When a bilayer of α-In2Se3-type In2S3 (fourfold side down) sliding from AbBcA BaAcB to AbBcA CbBaC stacking (stacking listed bottom to top, anions in uppercase) is calculated with rev-vdW-DF2 (remark: not checked against measurements; a layer's own planes slip at some shifts, so it may keep its form only by symmetry), the lattice parameter fixed to that of the isolated monolayer is 3.891 angstrom.
We ran rev-vdW-DF2 on a 4-layer stack of H-MoTe2 in AbA BcB CbC BcB stacking (stacking listed bottom to top, anions in uppercase) (remark: not checked against measurements) and found that its lattice parameter fixed to that of the isolated monolayer is 3.523 angstrom, its layer-layer binding energy per vdW interface is 23.64 meV/Å², its ΔV (top vacuum − bottom vacuum) is -58.7 mV and its out-of-plane 2D polarization (positive upward) is -0.520 pC/m.
We ran optB86b-vdW on a parallel bilayer of HfS2 on H-MoTe2 sliding from AbA BcA to AbA CaB stacking (anion positions in capital letters, lowest plane first, strained to remove the lattice mismatch) (remark: not checked against measurements) and found that its in-plane lattice constant is 3.563 angstrom.
When a bilayer of α-In2Se3-type Ga2Se3 (fourfold side up) on α-In2Se3-type Ga2Se3 (fourfold side down) sliding from AbBcA BaCcB to AbBcA CbAaC stacking (stacking listed bottom to top, anions in uppercase) is calculated with LDA (remark: not checked against measurements), the lattice parameter fixed to that of the isolated monolayer is 3.736 angstrom, the Δ(V_vac,top − V_vac,bottom) is -132.3 mV, the 2D ferroelectric polarization (half the magnitude of the out-of-plane dipole change per area on switching) is 0.586 pC/m, the maximum lateral force per unit area during interlayer sliding is 365 MPa, the C11 (2D, monolayer) is 96.1 N/m and the C12 (2D, monolayer) is 38.0 N/m.
We ran rev-vdW-DF2 on AbA-BcB-AbA-BcB-AbA-BcB-stacked 6-layer WS2 (stacking listed bottom to top, anions in uppercase) (remark: not checked against measurements) and found that its lattice parameter fixed to that of the isolated monolayer is 3.170 angstrom, its layer-layer binding energy per vdW interface is 22.57 meV/Å², its ΔV (top vacuum − bottom vacuum) is -61.0 mV and its out-of-plane 2D polarization (positive upward) is -0.540 pC/m.
We ran LDA on a bilayer of MoSSe (S-Mo-Se from the bottom) on MoSSe (Se-Mo-S from the bottom) sliding from AbA BaB to AbA CbC stacking (sites lettered from the bottom, anions in capitals) (remark: not checked against measurements) and found that its lattice parameter fixed to that of the isolated monolayer is 3.182 angstrom, its E_barrier for sliding from AbA BaB is 24.61 meV per unit cell, its area-normalised barrier to interlayer sliding from AbA BaB stacking is 2.808 meV/Å², its E_barrier (sliding from AbA CbC) is 9.77 meV per unit cell and its max. interlayer shear stress (initial stacking AbA BaB) is 636 MPa.
When a 3-layer stack of MoS2 in AbA BaB AbA stacking (sites lettered from the bottom, anions in capitals) is calculated with rev-vdW-DF2 (remark: not checked against measurements), the lattice parameter fixed to that of the isolated monolayer is 3.163 angstrom, the layer-layer binding energy per vdW interface is 22.74 meV/Å², the ΔV (top vacuum − bottom vacuum) is 0.0 mV and the out-of-plane 2D polarization (positive upward) is 0.000 pC/m.
We ran optB86b-vdW on a 4-layer stack of BN in Ab Ca Ab Ba stacking (stacking listed bottom to top, anions in uppercase) (remark: not checked against measurements) and found that its lattice parameter fixed to that of the isolated monolayer is 2.510 angstrom, its layer-layer binding energy per vdW interface is 25.28 meV/Å², its ΔV (top vacuum − bottom vacuum) is 4.5 mV and its out-of-plane 2D polarization (positive upward) is 0.040 pC/m.
We ran LDA on a bilayer of WSSe (Se-W-S from the bottom) on WSSe (S-W-Se from the bottom) sliding from AbA BaB to AbA CbC stacking (stacking listed bottom to top, anions in uppercase) (remark: not checked against measurements) and found that its lattice parameter fixed to that of the isolated monolayer is 3.191 angstrom, its E_barrier for sliding from AbA BaB is 42.33 meV per unit cell, its area-normalised barrier to interlayer sliding from AbA BaB stacking is 4.801 meV/Å², its E_barrier (sliding from AbA CbC) is 0.58 meV per unit cell and its max. interlayer shear stress (initial stacking AbA BaB) is 914 MPa.
We ran r2SCAN+rVV10 on a parallel bilayer of SnS2 sliding from AbC AbC to AbC BcA stacking (sites lettered from the bottom, anions in capitals) and found that its lattice parameter fixed to that of the isolated monolayer is 3.655 angstrom.
We ran rev-vdW-DF2 on an antiparallel bilayer of GaS sliding from AbbA BaaB to AbbA CbbC stacking (sites lettered from the bottom, anions in capitals) (remark: not checked against measurements) and found that its lattice parameter fixed to that of the isolated monolayer is 3.600 angstrom.
When a stack of α-In2Se3 (fourfold side down), α-In2Se3 (fourfold side down) and α-In2Se3 (fourfold side up) (bottom to top) in AbBcA CbBaC AcBbA stacking (sites lettered from the bottom, anions in capitals) is calculated with optB86b-vdW (remark: not checked against measurements), the lattice parameter fixed to that of the isolated monolayer is 4.047 angstrom.
We ran LDA on an antiparallel PtS2/HfS2 heterobilayer (PtS2 on top) sliding from AbC AcB to AbC BaC stacking (anion positions in capital letters, lowest plane first, strained to remove the lattice mismatch) (remark: not checked against measurements) and found that its in-plane lattice constant is 3.540 angstrom, its Δ(V_vac,top − V_vac,bottom) is -191.0 mV, its 2D ferroelectric polarization (half the magnitude of the out-of-plane dipole change per area on switching) is 0.845 pC/m, its sliding barrier (out of AbC AcB stacking) is 23.98 meV per unit cell, its sliding barrier per area (out of AbC AcB stacking) is 2.209 meV/Å² and its sliding barrier (out of AbC BaC stacking) is 8.22 meV per unit cell.
When bilayer MoSe2 (0° twist, sliding from AbA BcB to AbA CaC) (vertical pressure Pz = 8 GPa, site labels in bottom-up order, uppercase anions) is calculated with r2SCAN+rVV10 (remark: not checked against measurements), the lattice parameter fixed to that of the isolated monolayer is 3.302 angstrom, the Δ(V_vac,top − V_vac,bottom) is 249.0 mV, the 2D ferroelectric polarization (half the magnitude of the out-of-plane dipole change per area on switching) is 1.102 pC/m, the energy barrier to lateral sliding of the layers is 61.28 meV per unit cell, the energy barrier per unit area for interlayer sliding is 6.489 meV/Å² and the maximum lateral force per unit area during interlayer sliding is 1698 MPa.
We ran LDA on parallel bilayer InSe sliding from the AbbA BccB to the AbbA CaaC configuration (biaxially strained by -2%, stacking written from the bottom layer up, anion sites capitalized) (remark: not checked against measurements) and found that its in-plane lattice parameter a constrained to the monolayer value with the stated strain applied is 3.872 angstrom, its Δ(V_vac,top − V_vac,bottom) is 41.7 mV, its 2D ferroelectric polarization (half the magnitude of the out-of-plane dipole change per area on switching) is 0.184 pC/m, its energy barrier to lateral sliding of the layers is 17.98 meV per unit cell, its energy barrier per unit area for interlayer sliding is 1.385 meV/Å² and its maximum lateral force per unit area during interlayer sliding is 315 MPa.
When a parallel bilayer of PtS2 on H-MoTe2 sliding from AbA BcA to AbA CaB stacking (anion positions in capital letters, lowest plane first, strained to remove the lattice mismatch) is calculated with LDA (remark: not checked against measurements), the in-plane lattice constant is 3.491 angstrom, the Δ(V_vac,top − V_vac,bottom) is 275.7 mV, the 2D ferroelectric polarization (half the magnitude of the out-of-plane dipole change per area on switching) is 1.220 pC/m, the sliding barrier (out of AbA BcA stacking) is 50.88 meV per unit cell, the sliding barrier per area (out of AbA BcA stacking) is 4.819 meV/Å² and the E_barrier for sliding from AbA CaB is 16.84 meV per unit cell.
We ran LDA on monolayer MoSe2 sandwiched between two WSe2 monolayers in AbA BcB CbC registry (lettered from the bottom) (anion positions in capital letters, lowest plane first, strained to remove the lattice mismatch) (remark: not checked against measurements) and found that its in-plane lattice constant is 3.250 angstrom, its ΔV (top vacuum − bottom vacuum) is -67.6 mV and its out-of-plane 2D polarization (positive upward) is -0.599 pC/m.
When a 5-layer stack of WSe2 in AbA BcB CaC AbA BaB stacking (stacking listed bottom to top, anions in uppercase) is calculated with LDA (remark: not checked against measurements), the lattice parameter fixed to that of the isolated monolayer is 3.252 angstrom, the ΔV (top vacuum − bottom vacuum) is -197.6 mV and the out-of-plane 2D polarization (positive upward) is -1.750 pC/m.
We ran r2SCAN+rVV10 on a 5-layer stack of GaSe in AbbA BccB AbbA BccB AbbA stacking (stacking listed bottom to top, anions in uppercase) and found that its lattice parameter fixed to that of the isolated monolayer is 3.751 angstrom.
When a stack of MoS2, WS2 and MoS2 (bottom to top) in AbA BcB AbA stacking (sites lettered from the bottom, anions in capitals, strained to a common lattice) is calculated with rev-vdW-DF2 (remark: not checked against measurements), the in-plane lattice constant is 3.166 angstrom, the layer-layer binding energy per vdW interface is 22.41 meV/Å², the ΔV (top vacuum − bottom vacuum) is 0.0 mV and the out-of-plane 2D polarization (positive upward) is 0.000 pC/m.
When a HfSe2 bilayer with antiparallel layers shifting laterally from AbC AcB to AbC BaC stacking order (stacking listed bottom to top, anions in uppercase) is calculated with LDA (remark: not checked against measurements), the lattice parameter fixed to that of the isolated monolayer is 3.674 angstrom, the Δ(V_vac,top − V_vac,bottom) is -221.7 mV, the 2D ferroelectric polarization (half the magnitude of the out-of-plane dipole change per area on switching) is 0.981 pC/m, the energy barrier to lateral sliding of the layers is 12.25 meV per unit cell, the energy barrier per unit area for interlayer sliding is 1.048 meV/Å² and the maximum lateral force per unit area during interlayer sliding is 251 MPa.
We ran rev-vdW-DF2 on a parallel-stacked heterobilayer of SnS2 on HfS2 switched from AbC AbC to AbC BcA by interlayer sliding (anion positions in capital letters, lowest plane first, strained to remove the lattice mismatch) (remark: not checked against measurements) and found that its in-plane lattice constant is 3.645 angstrom, its Δ(V_vac,top − V_vac,bottom) is -24.4 mV and its 2D ferroelectric polarization (half the magnitude of the out-of-plane dipole change per area on switching) is 0.108 pC/m.
When a PtS2 bilayer with antiparallel layers shifting laterally from AbC AcB to AbC BaC stacking order (biaxially strained by -4%, stacking written from the bottom layer up, anion sites capitalized) is calculated with r2SCAN+rVV10 (remark: not checked against measurements), the in-plane lattice parameter a constrained to the monolayer value with the stated strain applied is 3.386 angstrom, the Δ(V_vac,top − V_vac,bottom) is -155.2 mV, the 2D ferroelectric polarization (half the magnitude of the out-of-plane dipole change per area on switching) is 0.687 pC/m, the interlayer E_bind is 19.26 meV/Å², the energy barrier to lateral sliding of the layers is 16.27 meV per unit cell and the energy barrier per unit area for interlayer sliding is 1.639 meV/Å².
When single-layer GaS topped by a parallel PtS2 monolayer that slides to take the stacking sequence from AbbA BcA to AbbA CaB (anion positions in capital letters, lowest plane first, strained to remove the lattice mismatch) is calculated with optB86b-vdW (remark: not checked against measurements), the in-plane lattice constant is 3.567 angstrom, the Δ(V_vac,top − V_vac,bottom) is 123.1 mV and the 2D ferroelectric polarization (half the magnitude of the out-of-plane dipole change per area on switching) is 0.545 pC/m.